Computed values

Within MS2, hcp Ag(11-20) (P6<sub>3</sub>/mmc) (slab thickness = 8.8 Å) (remark: doubtful: it includes the strain energy of another functional's geometry) is found to have a surface energy of 1.1 J/m². When Ag (Fm-3m) is measured, the mean surface energy is 1.14 J/m² (crystal-vapor).
Within GGA-PBE, ordered Ga<sub>0.5</sub>Al<sub>0.5</sub>P<sub>0.5</sub>Sb<sub>0.5</sub>(11-20) (R3m) (slab thickness = 6.1 Å) (remark: doubtful: it includes the strain energy of another functional's geometry) is found to have a surface energy of 0.6 J/m².